(110)-oriented Hf2CrIn surface (P4/mmm, #123), 6.9 Å thick by HSE => calculated band-gap energy 0.00 eV
(001)-oriented RuAl8 surface (I4/mmm, #139), 7.8 Å thick by HSE12s => calculated band-gap energy 0.00 eV
MnCo2Al (Fm-3m), (110) surface, 6.0 Å film by BEEF-vdW => calculated band-gap energy 0.00 eV
(11-20)-oriented KN3 surface (R-3m, #166), 6.2 Å thick by HSE => calculated band-gap energy 4.56 eV